Simulation summary

a single Ni adatom on Al(100) | transition-state theory on RPBE (remark: the same calculation in r2SCAN+rVV10 missed its lab check on barriers; the adatom is metastable, as it's lower once it enters or rearranges the surface; the prefactor is assumed, and may be tenfold off) | rate per path of hopping in the easiest direction (25 °C) 5.1e+06 s⁻¹ | rate per path of hopping in the easiest direction (100 °C) 1.1e+08 s⁻¹ | rate per path of hopping in the easiest direction (250 °C) 3.7e+09 s⁻¹ | rate per path of hopping in the easiest direction (400 °C) 2.8e+10 s⁻¹
a single Pt adatom on monolayer 1T-SnS2 | transition-state theory on HSE06//r2SCAN+rVV10 with r2SCAN+rVV10's prefactor (remark: the same calculation in r2SCAN+rVV10 missed its lab check on barriers) | rate per path of hopping in the easiest direction (25 °C) 1.5e-18 s⁻¹ | rate per path of hopping in the easiest direction (100 °C) 2.1e-12 s⁻¹ | rate per path of hopping in the easiest direction (250 °C) 2.2e-05 s⁻¹ | rate per path of hopping in the easiest direction (400 °C) 0.17 s⁻¹
single tungsten adatom on the (110) surface of tantalum whose outermost layer is 25 at.% tungsten | transition-state theory on RPBE with r2SCAN+rVV10's prefactor (remark: not checked against measurements; the added element's arrangement is assumed) | rate per path of hopping in the easiest direction (25 °C) 8.9e-12 s⁻¹ | rate per path of hopping in the easiest direction (100 °C) 4.5e-07 s⁻¹ | rate per path of hopping in the easiest direction (250 °C) 0.11 s⁻¹ | rate per path of hopping in the easiest direction (400 °C) 100 s⁻¹
Ta adatom on Ir(110) | transition-state theory on PBEsol (remark: the same calculation in r2SCAN+rVV10 missed its lab check on barriers) | rate per path of hopping in the easiest direction (25 °C) 0.0035 s⁻¹ | rate per path of hopping in the easiest direction (100 °C) 3.1 s⁻¹ | rate per path of hopping in the easiest direction (250 °C) 6900 s⁻¹ | rate per path of hopping in the easiest direction (400 °C) 500000 s⁻¹
single adatom of Mo on Cu(111) with one quarter of its top-layer sites taken by Cr | transition-state theory on r2SCAN+rVV10 with PBEsol's prefactor (remark: not checked against measurements; functionals disagree on its spin; the added element's arrangement is assumed; only a scale, as the barrier is under 3 kT) | rate per path of hopping in the easiest direction (400 °C) 1.7e+11 s⁻¹
one adsorbed Ir atom on a (111)-oriented Au substrate compressed by 3% along both in-plane directions | transition-state theory on r2SCAN+rVV10 (remark: not checked against measurements; functionals disagree on its spin; only a scale, as the barrier is under 3 kT) | rate per path of hopping in the easiest direction (400 °C) 1.9e+11 s⁻¹